Relaxed structures from a DFT study of interstitial H near the interface of amorphous Al2O3 on SnO(001)

They can include metastable forms and reference structures, such as a clean host or a free molecule. Learned potentials proposed many of the starting structures, and made any amorphous part.

A periodic cell (Al50HO123Sn48, charge +1), relaxed in r2SCAN+rVV10:
222
Lattice="10.7281 0 0 0 10.7281 0 0 0 28.4067" pbc="T T T"
Sn 7.149 1.891 1.682
Sn 1.818 1.967 1.716
Sn 4.564 4.518 1.681
Sn 9.98 4.71 1.654
Sn 7.158 7.302 1.658
Sn 9.733 10.09 1.656
Sn 1.838 7.369 1.834
Sn 4.333 9.889 1.869
O 8.604 3.335 2.713
O 5.719 0.482 2.835
O 0.361 0.713 2.839
O 5.926 5.849 2.826
O 3.239 5.922 2.801
O 8.607 6.021 2.822
O 8.417 8.709 2.849
O 0.364 8.773 2.796
O 5.917 3.165 2.944
O 0.549 3.396 2.906
O 5.728 8.522 2.879
O 3.024 0.57 2.985
O 8.384 0.674 3.005
O 3.242 3.243 2.95
O 0.571 6.088 2.953
O 3.037 8.581 3.171
Sn 7.282 4.588 3.949
Sn 9.833 2.039 3.986
Sn 1.898 4.636 4.035
Sn 9.826 7.392 3.98
Sn 7.091 9.964 4.023
Sn 4.502 1.881 4.059
Sn 4.527 7.167 4.054
Sn 1.634 10.042 4.075
Sn 7.196 1.829 6.511
Sn 1.851 1.88 6.538
Sn 4.589 4.453 6.544
Sn 9.959 4.63 6.511
Sn 1.822 7.245 6.538
Sn 7.18 7.195 6.518
Sn 4.388 9.82 6.534
Sn 9.759 9.988 6.509
O 5.762 0.416 7.587
O 0.407 0.603 7.647
O 8.626 3.257 7.593
O 3.235 5.823 7.637
O 0.381 8.65 7.603
O 3.082 0.459 7.747
O 0.577 3.29 7.68
O 5.929 5.775 7.711
O 8.599 5.932 7.716
O 5.743 8.461 7.657
O 8.435 8.61 7.688
O 8.438 0.578 7.812
O 3.269 3.134 7.752
O 5.949 3.091 7.764
O 0.556 5.976 7.775
O 3.063 8.508 7.834
Sn 4.545 1.753 8.838
Sn 9.882 1.941 8.801
Sn 7.289 4.496 8.811
Sn 1.906 4.551 8.829
Sn 4.507 7.132 8.828
Sn 9.86 7.308 8.809
Sn 1.696 9.915 8.82
Sn 7.073 9.873 8.816
Sn 9.835 9.921 11.249
Sn 1.862 1.73 11.313
Sn 4.687 4.289 11.292
Sn 9.995 4.516 11.298
Sn 7.086 7.074 11.288
Sn 1.923 7.152 11.289
Sn 4.387 9.706 11.462
Sn 7.323 1.629 11.714
O 3.299 5.713 12.298
O 0.393 8.576 12.283
O 0.205 0.595 12.426
O 0.716 3.244 12.392
O 5.981 5.596 12.447
O 8.605 5.975 12.439
O 3.371 2.999 12.462
O 0.597 5.917 12.487
O 5.736 8.251 12.525
O 5.738 0.186 12.635
O 2.996 0.357 12.617
O 8.768 3.229 12.566
O 8.477 8.761 12.62
O 6.025 2.941 12.682
O 3.055 8.373 12.749
Sn 9.886 7.284 13.382
Sn 2.049 4.457 13.542
O 8.11 0.821 13.666
Sn 7.325 4.477 13.711
Sn 4.465 6.936 13.73
Sn 1.691 9.797 13.749
Sn 4.48 1.681 13.769
Sn 10.192 2.066 13.832
Sn 6.922 9.535 13.896
H 7.696 1.29 14.408
O 10.478 4.642 15.593
Al 10.413 6.601 15.893
O 1.52 6.319 16.039
O 3.095 8.857 16.353
Al 1.364 4.597 16.531
O 0.117 8.265 16.651
O 8.935 6.128 16.892
Al 1.902 7.775 16.948
O 2.579 3.523 16.981
Al 9.514 4.45 17.078
O 8.871 0.105 17.264
O 0.551 1.653 17.277
O 8.621 3.021 17.521
Al 3.864 9.846 17.544
O 5.806 4.088 17.635
Al 9.865 9.355 17.622
O 3.392 0.763 17.841
Al 2.178 2.049 17.782
Al 9.685 1.576 17.86
O 8.305 8.597 17.94
O 5.639 9.454 17.949
O 0.269 4.763 18.027
Al 7.321 10.264 18.162
Al 6.953 3.023 18.351
Al 8.344 6.906 18.367
O 4.336 6.75 18.452
O 1.706 7.152 18.63
O 6.694 1.28 18.665
O 6.737 6.687 18.881
Al 5.731 5.185 18.994
Al 5.512 7.953 18.952
O 3.013 9.373 19.044
O 10.688 9.488 19.196
Al 0.479 5.964 19.358
O 9.557 1.306 19.576
O 2.185 1.989 19.641
O 9.435 6.231 19.568
Al 3.22 6.207 19.671
Al 2.993 0.323 19.795
O 7.079 4.126 19.774
Al 1.563 8.623 19.913
O 7.661 10.166 19.945
O 1.878 5.053 20.153
Al 6.409 0.828 20.444
O 4.559 5.201 20.404
Al 9.511 10.121 20.44
O 4.544 0.628 20.622
O 5.655 8.445 20.68
Al 2.075 3.351 20.782
O 0.52 7.325 20.758
O 2.97 7.412 21.003
Al 9.957 2.082 21.056
O 1.88 10.047 21.062
Al 9.382 6.728 21.35
O 8.91 8.515 21.289
O 6.221 2.347 21.393
Al 7.196 9.05 21.521
O 0.553 3.105 21.575
Al 7.224 3.936 21.553
O 10.034 0.453 21.808
O 3.542 3.215 21.771
O 8.824 3.203 21.813
Al 4.601 1.837 21.943
O 7.831 5.854 21.875
Al 4.431 7.968 21.892
O 6.831 0.001 22.085
Al 1.452 6.483 22.067
Al 4.316 4.887 22.203
O 10.55 5.637 22.333
O 4.955 6.537 22.714
Al 2.07 9.538 22.727
Al 10.082 3.954 22.918
O 2.598 5.333 22.87
O 3.829 9.261 22.945
O 5.99 4.369 22.99
Al 6.697 6.384 23.132
O 6.873 8.281 23.083
O 1.46 7.903 23.211
Al 10.47 0.623 23.523
O 4.36 1.121 23.534
Al 7.357 0.651 23.602
O 1.334 10.668 23.825
O 10.461 2.342 23.911
O 7.263 2.311 24.108
O 8.921 10.719 24.109
O 9.082 4.449 24.33
Al 4.64 10.019 24.338
O 3.967 3.717 24.619
Al 2.623 4.867 24.604
Al 5.835 3.395 24.658
O 7.113 6.665 24.839
O 6.385 10.438 24.812
Al 1.414 7.492 24.919
Al 6.904 8.477 24.892
Al 3.702 1.877 25.071
O 1.038 4.342 25.171
O 5.105 8.446 25.248
Al 8.358 3.026 25.413
O 2.857 6.479 25.384
O 10.642 6.766 25.456
Al 0.457 2.587 25.558
O 3.566 10.648 25.61
O 2.066 1.879 25.685
Al 10.056 5.071 25.689
Al 1.651 0.048 25.793
O 1.385 8.96 25.797
O 5.261 2.076 25.868
O 6.95 4.062 25.89
Al 9.064 10.639 25.899
O 10.661 0.632 25.965
O 8.444 8.9 26.024
Al 7.033 5.745 26.343
Al 4.288 7.236 26.279
Al 6.285 0.784 26.415
O 7.99 1.224 26.41
O 9.824 3.364 26.438
Al 9.566 7.59 26.671
O 8.741 6.013 26.856
O 5.511 6.255 26.988
O 3.384 8.269 27.41
Al 3.854 10.023 27.356
Al 1.571 8.724 27.578
O 5.483 10.556 27.585
O 2.11 10.439 27.687
O 10.659 8.179 27.896

A periodic cell (Al50HO123Sn48, charge +1), relaxed in r2SCAN+rVV10:
222
Lattice="10.7281 0 0 0 10.7281 0 0 0 28.4067" pbc="T T T"
Sn 7.094 1.944 1.68
Sn 1.762 1.998 1.718
Sn 4.538 4.598 1.681
Sn 9.957 4.711 1.65
Sn 7.154 7.357 1.657
Sn 9.71 10.091 1.662
Sn 1.837 7.407 1.847
Sn 4.306 9.965 1.876
O 8.556 3.352 2.718
O 0.312 0.714 2.843
O 5.921 5.934 2.829
O 3.239 5.99 2.837
O 8.605 6.037 2.8
O 0.357 8.774 2.817
O 5.666 0.567 2.864
O 5.87 3.248 2.945
O 3.191 3.308 2.913
O 0.499 3.397 2.941
O 0.571 6.089 2.928
O 5.724 8.608 2.867
O 8.412 8.723 2.889
O 2.974 0.635 2.991
O 8.336 0.69 2.961
O 3.034 8.65 3.172
Sn 7.259 4.642 3.946
Sn 9.778 2.044 3.987
Sn 1.869 4.669 4.036
Sn 9.818 7.392 3.984
Sn 7.065 10.013 4.027
Sn 4.448 1.963 4.058
Sn 4.528 7.247 4.06
Sn 1.609 10.079 4.084
Sn 1.774 1.924 6.526
Sn 7.137 1.904 6.516
Sn 4.564 4.569 6.52
Sn 9.926 4.614 6.508
Sn 1.817 7.294 6.524
Sn 7.185 7.271 6.514
Sn 4.38 9.934 6.527
Sn 9.746 9.974 6.522
O 5.718 0.536 7.646
O 8.563 3.261 7.624
O 3.232 5.922 7.65
O 0.385 8.639 7.639
O 5.757 8.59 7.645
O 0.356 0.595 7.653
O 3.035 0.561 7.722
O 8.393 0.582 7.747
O 3.196 3.242 7.67
O 0.509 3.278 7.738
O 5.918 5.907 7.703
O 8.596 5.942 7.667
O 0.557 5.96 7.719
O 5.88 3.221 7.753
O 3.079 8.601 7.784
O 8.439 8.62 7.75
Sn 4.461 1.882 8.817
Sn 9.819 1.923 8.805
Sn 1.884 4.601 8.804
Sn 7.252 4.58 8.807
Sn 4.505 7.247 8.812
Sn 9.865 7.283 8.816
Sn 7.062 9.944 8.811
Sn 1.698 9.96 8.823
Sn 10.039 4.47 11.238
Sn 7.109 1.738 11.325
Sn 1.8 1.788 11.293
Sn 4.556 4.513 11.26
Sn 1.912 7.252 11.314
Sn 7.102 7.315 11.286
Sn 9.752 9.94 11.299
Sn 4.346 9.882 11.413
O 0.331 0.526 12.4
O 3.27 3.14 12.358
O 8.6 3.174 12.424
O 8.656 5.819 12.408
O 0.607 5.883 12.434
O 3.297 5.864 12.408
O 0.377 8.56 12.395
O 5.693 0.501 12.504
O 8.371 0.462 12.549
O 0.559 3.177 12.488
O 5.996 5.858 12.492
O 5.75 8.553 12.492
O 3.004 0.494 12.601
O 5.929 3.181 12.572
O 8.441 8.492 12.591
O 3.058 8.533 12.702
Sn 7.305 4.514 13.298
Sn 9.903 7.192 13.397
Sn 1.97 4.472 13.554
Sn 4.428 1.846 13.707
Sn 9.877 1.843 13.67
Sn 1.662 9.916 13.735
Sn 7.064 9.887 13.701
Sn 4.477 7.189 13.751
H 7.343 4.557 15.001
O 10.491 4.576 15.614
Al 10.423 6.533 15.912
O 1.533 6.265 16.048
O 3.107 8.806 16.369
Al 1.382 4.542 16.547
O 0.124 8.206 16.651
O 8.944 6.062 16.906
O 2.615 3.488 16.997
Al 1.911 7.726 16.952
Al 9.543 4.39 17.108
O 8.899 0.053 17.281
O 0.568 1.647 17.268
O 8.641 2.972 17.546
O 5.849 4.061 17.627
Al 9.88 9.299 17.629
Al 3.879 9.799 17.553
O 3.404 0.716 17.843
Al 2.199 2.01 17.787
Al 9.708 1.527 17.862
O 8.319 8.544 17.94
O 0.296 4.721 18.046
O 5.658 9.411 17.95
Al 7.34 10.222 18.164
Al 6.974 2.98 18.358
Al 8.36 6.856 18.378
O 4.359 6.705 18.46
O 1.726 7.111 18.637
O 6.71 1.238 18.673
O 6.756 6.646 18.9
Al 5.752 5.145 19
Al 5.531 7.913 18.96
O 3.04 9.33 19.059
O 10.711 9.438 19.198
Al 0.502 5.926 19.373
O 9.591 1.255 19.58
O 2.205 1.948 19.646
O 9.457 6.189 19.577
Al 3.242 6.165 19.679
Al 3.012 0.282 19.803
O 7.091 4.082 19.783
Al 1.586 8.581 19.922
O 7.682 10.123 19.948
O 1.9 5.015 20.165
O 4.578 5.156 20.41
Al 9.535 10.084 20.442
Al 6.428 0.786 20.451
O 4.562 0.589 20.629
O 5.675 8.409 20.687
Al 2.095 3.31 20.787
O 0.542 7.284 20.767
O 2.991 7.372 21.01
Al 9.979 2.039 21.06
O 1.896 10.008 21.069
O 8.933 8.475 21.294
O 6.241 2.305 21.402
Al 9.403 6.688 21.359
Al 7.219 9.01 21.525
O 0.572 3.066 21.579
Al 7.242 3.894 21.561
O 10.054 0.413 21.816
O 3.561 3.175 21.779
O 8.844 3.161 21.816
O 7.852 5.813 21.882
Al 4.452 7.931 21.899
Al 4.62 1.798 21.951
Al 1.474 6.442 22.077
O 6.854 10.689 22.089
Al 4.336 4.847 22.21
O 10.571 5.596 22.34
O 4.976 6.498 22.717
Al 2.089 9.499 22.734
Al 10.101 3.913 22.923
O 2.62 5.295 22.881
O 6.009 4.329 22.996
O 3.849 9.224 22.951
Al 6.718 6.346 23.137
O 6.894 8.242 23.087
O 1.481 7.863 23.22
Al 10.491 0.586 23.531
O 4.381 1.083 23.541
Al 7.377 0.614 23.606
O 1.355 10.63 23.832
O 10.484 2.306 23.916
O 7.283 2.273 24.115
O 8.94 10.683 24.115
O 9.102 4.41 24.335
Al 4.66 9.981 24.345
O 3.988 3.68 24.629
Al 2.645 4.831 24.616
Al 5.855 3.357 24.665
O 7.133 6.627 24.844
O 6.405 10.401 24.816
Al 1.436 7.455 24.93
Al 6.924 8.44 24.896
Al 3.723 1.838 25.079
O 1.059 4.307 25.181
O 5.125 8.409 25.252
Al 8.377 2.989 25.421
O 2.878 6.443 25.397
O 10.661 6.729 25.461
Al 0.477 2.551 25.565
O 3.588 10.614 25.618
O 2.086 1.843 25.69
Al 10.076 5.034 25.694
Al 1.671 0.012 25.8
O 1.409 8.922 25.806
O 5.282 2.038 25.876
O 6.97 4.026 25.897
Al 9.083 10.602 25.905
O 10.68 0.596 25.968
O 8.463 8.863 26.026
Al 7.053 5.71 26.348
Al 4.309 7.205 26.292
Al 6.306 0.745 26.419
O 8.011 1.187 26.418
O 9.843 3.328 26.445
Al 9.585 7.554 26.675
O 8.76 5.978 26.863
O 5.535 6.225 26.998
O 3.408 8.241 27.426
Al 3.873 9.995 27.368
Al 1.59 8.694 27.591
O 5.509 10.512 27.589
O 2.125 10.411 27.689
O 10.675 8.147 27.898

A periodic cell (Al50HO123Sn48, charge +1), relaxed in r2SCAN+rVV10:
222
Lattice="10.7281 0 0 0 10.7281 0 0 0 28.4067" pbc="T T T"
Sn 9.95 4.736 1.634
Sn 7.18 7.401 1.637
Sn 1.771 2.05 1.711
Sn 7.103 1.987 1.659
Sn 4.518 4.684 1.667
Sn 9.771 10.116 1.654
Sn 1.861 7.464 1.862
Sn 4.349 10.042 1.869
O 8.539 3.372 2.712
O 5.917 6.006 2.817
O 8.602 6.055 2.791
O 5.782 8.682 2.848
O 5.705 0.634 2.888
O 0.357 0.746 2.855
O 8.377 0.709 2.907
O 5.851 3.319 2.891
O 0.48 3.429 2.936
O 3.171 3.388 2.896
O 0.57 6.121 2.895
O 3.239 6.069 2.87
O 8.469 8.741 2.862
O 0.409 8.811 2.858
O 3.017 0.719 2.98
O 3.089 8.728 3.154
Sn 7.247 4.684 3.925
Sn 4.459 2.049 4.041
Sn 9.784 2.07 3.974
Sn 1.853 4.719 4.031
Sn 9.836 7.412 3.976
Sn 7.122 10.053 4.005
Sn 4.565 7.328 4.055
Sn 1.668 10.141 4.09
Sn 1.787 1.99 6.506
Sn 7.157 1.951 6.476
Sn 9.891 4.617 6.498
Sn 4.528 4.696 6.498
Sn 1.855 7.348 6.502
Sn 7.223 7.308 6.498
Sn 9.864 9.979 6.497
Sn 4.506 10.062 6.489
O 8.494 0.584 7.63
O 8.519 3.254 7.634
O 3.153 3.365 7.62
O 5.872 8.695 7.614
O 0.451 0.601 7.684
O 5.814 0.644 7.706
O 3.129 0.68 7.665
O 0.458 3.284 7.735
O 5.844 3.334 7.651
O 8.568 5.93 7.678
O 0.533 5.974 7.653
O 3.213 6.048 7.697
O 5.893 6.013 7.722
O 8.56 8.616 7.685
O 0.508 8.657 7.688
O 3.194 8.723 7.657
Sn 9.824 1.917 8.786
Sn 4.482 2.018 8.786
Sn 7.211 4.612 8.791
Sn 1.848 4.66 8.795
Sn 9.905 7.289 8.796
Sn 4.545 7.388 8.783
Sn 1.838 10.021 8.786
Sn 7.197 9.99 8.786
Sn 1.883 1.887 11.233
Sn 9.849 4.401 11.204
Sn 1.952 7.306 11.232
Sn 4.58 4.707 11.289
Sn 7.214 7.3 11.264
Sn 9.984 9.928 11.307
Sn 4.548 10.015 11.308
Sn 7.114 1.795 11.661
O 3.12 3.361 12.241
O 0.555 5.836 12.257
O 0.639 0.502 12.439
O 0.454 3.155 12.415
O 8.599 5.791 12.354
O 8.655 8.418 12.448
O 3.258 8.715 12.385
O 3.439 0.702 12.541
O 8.495 3.112 12.522
O 3.245 6.043 12.48
O 5.949 6.127 12.539
O 0.578 8.516 12.504
O 5.987 8.953 12.519
O 8.631 0.352 12.563
O 5.75 3.413 12.6
Sn 9.981 7.09 13.336
Sn 1.854 4.579 13.478
O 6.301 1.014 13.672
Sn 9.988 1.848 13.677
Sn 7.228 4.658 13.671
Sn 4.555 7.379 13.686
Sn 1.941 9.981 13.67
Sn 4.269 2.248 13.834
Sn 7.485 9.716 13.836
H 6.754 1.491 14.385
O 10.449 4.52 15.627
Al 10.383 6.493 15.898
O 1.485 6.214 16.075
O 3.067 8.754 16.405
Al 1.327 4.492 16.563
O 0.084 8.178 16.631
O 8.919 6.034 16.914
O 2.561 3.426 16.974
Al 1.861 7.682 16.962
Al 9.492 4.354 17.113
O 8.855 0.018 17.289
O 0.531 1.574 17.285
O 8.596 2.929 17.549
Al 9.847 9.265 17.627
Al 3.843 9.749 17.576
O 5.784 3.998 17.657
Al 2.161 1.957 17.79
O 3.375 0.671 17.851
Al 9.668 1.489 17.873
O 8.29 8.509 17.958
O 5.627 9.367 17.96
O 0.248 4.663 18.065
Al 7.308 10.177 18.181
Al 6.934 2.937 18.377
Al 8.332 6.821 18.388
O 4.326 6.66 18.476
O 1.682 7.076 18.649
O 6.674 1.194 18.684
O 6.725 6.601 18.898
Al 5.714 5.103 19.013
Al 5.501 7.868 18.97
O 3.017 9.29 19.088
O 10.679 9.402 19.2
Al 0.468 5.88 19.382
O 9.551 1.22 19.591
O 9.426 6.154 19.589
O 2.177 1.909 19.651
Al 3.211 6.126 19.697
Al 2.983 0.243 19.82
O 7.067 4.048 19.791
Al 1.55 8.544 19.933
O 7.651 10.085 19.962
O 1.872 4.972 20.167
O 4.55 5.12 20.43
Al 9.507 10.046 20.45
Al 6.398 0.748 20.463
O 4.533 0.553 20.643
O 5.649 8.365 20.697
Al 2.067 3.27 20.794
O 0.512 7.246 20.783
O 2.96 7.331 21.027
Al 9.948 2.005 21.068
O 1.858 9.971 21.083
O 8.907 8.441 21.304
O 6.214 2.27 21.409
Al 9.378 6.654 21.37
Al 7.192 8.974 21.534
O 0.543 3.029 21.584
Al 7.215 3.861 21.57
O 10.028 0.378 21.823
O 3.53 3.138 21.79
O 8.816 3.125 21.829
O 7.826 5.778 21.892
Al 4.425 7.892 21.911
Al 4.593 1.765 21.961
Al 1.445 6.409 22.095
O 6.827 10.653 22.1
Al 4.307 4.81 22.227
O 10.544 5.559 22.352
O 4.949 6.462 22.735
Al 2.064 9.462 22.747
Al 10.075 3.877 22.933
O 2.591 5.26 22.896
O 5.984 4.292 23.006
O 3.824 9.189 22.959
Al 6.693 6.312 23.148
O 6.87 8.207 23.097
O 1.456 7.829 23.237
Al 10.471 0.553 23.536
Al 7.359 0.581 23.613
O 4.359 1.049 23.551
O 1.332 10.594 23.845
O 10.466 2.271 23.927
O 7.261 2.239 24.126
O 8.922 10.651 24.124
O 9.081 4.374 24.349
Al 4.639 9.947 24.351
O 3.966 3.647 24.638
Al 2.622 4.798 24.631
Al 5.834 3.324 24.675
O 6.387 10.367 24.821
O 7.114 6.594 24.852
Al 1.416 7.422 24.947
Al 6.904 8.407 24.905
Al 3.701 1.804 25.088
O 1.039 4.272 25.2
O 5.105 8.375 25.257
Al 8.355 2.954 25.433
O 2.859 6.41 25.413
O 10.64 6.695 25.472
Al 0.456 2.515 25.578
O 3.569 10.581 25.627
O 2.066 1.809 25.701
Al 10.056 4.999 25.706
O 1.393 8.889 25.825
Al 1.652 10.706 25.814
O 5.26 2.005 25.885
O 6.948 3.993 25.907
Al 9.066 10.569 25.914
O 10.662 0.563 25.984
O 8.445 8.83 26.036
Al 4.293 7.175 26.302
Al 6.29 0.712 26.418
O 7.993 1.156 26.424
Al 7.035 5.677 26.356
O 9.822 3.293 26.458
Al 9.567 7.52 26.687
O 8.74 5.944 26.874
O 5.52 6.197 27.008
O 3.4 8.213 27.44
Al 3.86 9.966 27.375
Al 1.576 8.662 27.612
O 5.503 10.47 27.584
O 2.112 10.382 27.702
O 10.66 8.106 27.912

A periodic cell (Al50HO123Sn48, net moment 1 μB), relaxed in r2SCAN+rVV10:
222
Lattice="10.7281 0 0 0 10.7281 0 0 0 28.4067" pbc="T T T"
Sn 7.047 2.018 1.704
Sn 1.713 2.087 1.747
Sn 4.488 4.688 1.709
Sn 9.909 4.779 1.681
Sn 7.124 7.423 1.683
Sn 9.68 10.16 1.695
Sn 1.801 7.498 1.883
Sn 4.271 10.054 1.9
O 8.501 3.411 2.737
O 8.565 6.097 2.83
O 5.626 0.647 2.889
O 0.272 0.792 2.864
O 3.135 3.4 2.928
O 5.88 6.011 2.851
O 3.197 6.09 2.859
O 0.531 6.165 2.929
O 5.695 8.689 2.867
O 8.385 8.783 2.905
O 0.332 8.851 2.853
O 2.937 0.726 2.993
O 8.3 0.745 2.958
O 5.815 3.327 2.951
O 0.446 3.474 2.968
O 3.011 8.75 3.179
Sn 9.728 2.113 4.02
Sn 7.209 4.711 3.98
Sn 9.781 7.46 4.02
Sn 4.399 2.051 4.086
Sn 1.818 4.755 4.069
Sn 4.496 7.339 4.09
Sn 7.031 10.082 4.052
Sn 1.58 10.17 4.119
Sn 7.114 1.945 6.525
Sn 1.758 1.996 6.529
Sn 4.55 4.632 6.528
Sn 9.913 4.661 6.517
Sn 7.182 7.314 6.525
Sn 1.814 7.358 6.527
Sn 4.38 10.003 6.533
Sn 9.737 10.02 6.528
O 0.341 0.655 7.646
O 8.541 3.294 7.613
O 3.225 6.001 7.647
O 5.758 8.642 7.635
O 0.389 8.7 7.647
O 3.019 0.635 7.705
O 5.703 0.593 7.672
O 8.381 0.616 7.737
O 0.486 3.335 7.75
O 3.173 3.318 7.661
O 5.858 3.276 7.745
O 0.547 6.018 7.7
O 5.909 5.96 7.711
O 8.586 5.977 7.675
O 8.441 8.657 7.743
O 3.081 8.678 7.775
Sn 4.434 1.953 8.838
Sn 9.798 1.97 8.81
Sn 7.239 4.621 8.82
Sn 1.865 4.672 8.826
Sn 4.5 7.313 8.817
Sn 9.859 7.332 8.831
Sn 1.693 10.029 8.825
Sn 7.056 9.987 8.833
Sn 1.762 1.808 11.182
Sn 7.282 1.818 11.239
Sn 10.008 4.462 11.191
Sn 4.683 4.608 11.188
Sn 1.952 7.249 11.233
Sn 7.226 7.18 11.243
Sn 9.806 9.899 11.231
Sn 4.469 9.801 11.279
O 0.39 0.508 12.332
O 3.319 3.221 12.291
O 3.34 5.909 12.341
O 8.644 3.148 12.354
O 8.703 5.821 12.354
O 0.662 5.874 12.395
O 0.446 8.545 12.379
O 5.849 8.514 12.399
O 5.733 0.441 12.49
O 8.424 0.438 12.477
O 3.057 0.589 12.512
O 5.967 3.118 12.519
O 0.602 3.174 12.451
O 6.032 5.811 12.467
O 8.52 8.475 12.544
O 3.144 8.593 12.579
Sn 4.501 1.867 13.266
Sn 9.954 7.156 13.351
Sn 1.996 4.51 13.492
Sn 9.911 1.843 13.602
Sn 7.355 4.492 13.603
Sn 7.15 9.838 13.629
Sn 1.733 9.92 13.639
Sn 4.575 7.18 13.651
H 4.435 1.935 14.97
O 10.506 4.535 15.607
Al 10.423 6.504 15.878
O 1.529 6.231 16.06
O 3.102 8.774 16.402
Al 1.383 4.506 16.533
O 0.121 8.178 16.652
O 8.959 6.032 16.903
O 2.602 3.434 16.986
Al 1.9 7.694 16.95
Al 9.544 4.355 17.084
O 8.891 0.021 17.299
O 0.564 1.582 17.299
O 8.639 2.945 17.56
Al 9.88 9.268 17.63
Al 3.876 9.76 17.575
O 5.81 4.005 17.664
Al 2.192 1.969 17.796
O 3.407 0.681 17.865
Al 9.699 1.496 17.875
O 0.295 4.674 18.046
O 8.32 8.51 17.954
O 5.659 9.377 17.969
Al 7.34 10.186 18.174
Al 6.971 2.948 18.369
Al 8.366 6.817 18.371
O 4.365 6.667 18.48
O 1.726 7.082 18.646
O 6.71 1.206 18.687
O 6.762 6.605 18.901
Al 5.744 5.111 19.015
Al 5.54 7.875 18.968
O 3.048 9.297 19.088
O 10.709 9.408 19.205
Al 0.501 5.885 19.363
O 9.582 1.223 19.596
O 9.46 6.158 19.581
O 2.205 1.916 19.66
Al 3.239 6.136 19.692
Al 3.013 0.251 19.816
O 7.095 4.053 19.795
Al 1.58 8.551 19.928
O 7.68 10.089 19.96
O 1.899 4.982 20.171
O 4.576 5.125 20.429
Al 9.535 10.055 20.449
Al 6.428 0.755 20.461
O 4.562 0.558 20.645
O 5.678 8.37 20.697
Al 2.094 3.279 20.796
O 0.541 7.251 20.776
O 2.99 7.337 21.027
Al 9.977 2.007 21.073
O 1.887 9.976 21.082
O 8.936 8.446 21.305
O 6.239 2.275 21.413
Al 9.407 6.658 21.36
Al 7.221 8.98 21.532
O 0.57 3.036 21.587
Al 7.242 3.864 21.57
O 10.055 0.382 21.829
O 3.557 3.144 21.792
O 8.843 3.129 21.828
O 7.853 5.784 21.89
Al 4.453 7.9 21.911
Al 4.619 1.769 21.963
Al 1.472 6.414 22.088
O 6.854 10.659 22.098
Al 4.333 4.818 22.225
O 10.57 5.565 22.35
O 4.975 6.469 22.732
Al 2.087 9.466 22.745
Al 10.1 3.884 22.932
O 2.617 5.266 22.895
O 6.008 4.298 23.006
O 3.848 9.195 22.961
Al 6.719 6.317 23.145
O 6.895 8.213 23.094
O 1.479 7.832 23.234
Al 10.493 0.554 23.547
Al 7.376 0.583 23.616
O 4.378 1.054 23.552
O 1.357 10.598 23.844
O 10.487 2.277 23.923
O 7.28 2.243 24.122
O 8.939 10.653 24.124
O 9.1 4.378 24.344
Al 4.654 9.95 24.362
O 3.987 3.651 24.64
Al 2.644 4.804 24.631
Al 5.853 3.327 24.675
O 7.133 6.597 24.849
O 6.402 10.371 24.822
Al 1.433 7.428 24.947
Al 6.919 8.41 24.904
Al 3.722 1.804 25.093
O 1.057 4.278 25.193
O 5.121 8.376 25.254
Al 8.374 2.957 25.431
O 2.875 6.415 25.413
O 10.654 6.7 25.465
Al 0.476 2.521 25.575
O 3.591 10.59 25.637
O 2.084 1.815 25.699
Al 10.071 5.005 25.704
O 1.415 8.892 25.824
Al 1.674 10.708 25.821
O 5.283 2.009 25.885
O 6.968 3.996 25.903
Al 9.082 10.57 25.915
O 10.679 0.566 25.967
O 8.454 8.833 26.027
Al 4.304 7.185 26.308
Al 6.307 0.714 26.428
O 8.011 1.16 26.419
Al 7.049 5.68 26.355
O 9.841 3.297 26.452
Al 9.576 7.526 26.68
O 8.756 5.946 26.863
O 5.53 6.195 26.996
O 3.411 8.222 27.444
Al 3.871 9.977 27.408
Al 1.583 8.671 27.623
O 5.521 10.469 27.586
O 2.115 10.393 27.693
O 10.657 8.132 27.893
